Computed values

Formula, Space group, System, Theory, Remark, Result
WMoSe4, Pmma, "sheet, 1 layer", PBE+D3(BJ), -, cleavage energy 0.6 J/m2
ordered W0.5Mo0.5Si2, "C2/m, no. 12", -, PET-MAD-S 1.6 (machine-learned potential), -, volume 13 Å³/atom
In2GaP2Bi, "P3m1, no. 156", -, LAK, -, density of states within about 0.4 eV of the Fermi level 0.032 states/eV per atom
Ga2PSb, R3m, -, LDA, -, density of states within about 0.4 eV of the Fermi level 0.062 states/eV per atom
MgZnGe2O6, R3, -, rigid-ion Morse (force field), -, shear modulus (Hill average) 89.71 GPa; Young's modulus (Hill average) 232.4 GPa; elastic constant C11 383.4 GPa; elastic constant C12 147.9 GPa; elastic constant C13 88.82 GPa; elastic constant C33 309.1 GPa
Ir-Pt-Al compound IrPtAl3, "P3m1, no. 156", "(11-20) slab, film 4.2 angstroms in thickness", PBE, -, density of states within about 0.2 eV of the Fermi level 0.741 states/eV per atom
SnP2O7, "P-1, no. 2", "F-for-O substitution (F_O) (site 5 of 7), 1-in-28 replacement", PBE, -, lattice constant a 5.206 Å; lattice constant b 6.936 Å; lattice constant c 8.657 Å; mean distance from the doped site to its nearest neighbour 1.560 Å; change in volume per atom 2.813 %
Zn6P3I2Br, "P31m, no. 157", -, GLLB-SC, doubtful, hole mass (harmonic mean over directions) 0.286 m_e
Si2CGe, R3m, "(11-20) surface, 7.0 Å film", PBEsol, -, density of states within about 0.2 eV of the Fermi level 0.231 states/eV per atom
Cu-Al compound CuAl3, "C2/m, no. 12", "neutral Cu vacancy defect (Vac_Cu), copper-rich, 48 atoms/cell", PET-MAD-S 1.6 (machine-learned potential), -, defect formation energy 1.0 eV
In2AlP2As(11-20) surface, "P3m1, no. 156", film 6.2 angstroms in thickness, RPBE, doubtful: it includes the strain energy of another functional's geometry, surface energy 0.5 J/m2
Sn3GeO8, Immm, "neutral Ge-on-Sn antisite (site 2 of 2), 24-atom cell, from the pure elements", PBE+D3, doubtful: it includes the strain energy of another functional's geometry, defect formation energy 0.3 eV